First-principles data

When the etch step (*O)SiF3 + Cl2(g) → *OCl + SiClF3(g) (Cl2 breaking the last Si-O back bond; once the site has reacted with 2 HF) on α-cristobalite SiO2(101) with 4.9 NH2 per nm² (1.63 nm² cell) is calculated with r²SCAN+rVV10 (remark: the surface is metastable, as it has a lower form), the slab valence band maximum (VBM) including surface states, relative to vacuum, before reaction is -6.18 eV, the slab conduction band minimum (CBM) including surface states, relative to vacuum, before reaction is -0.70 eV and the transition-state shift in the cell's outward dipole moment, referenced to the surface before the step is -0.16 e Å.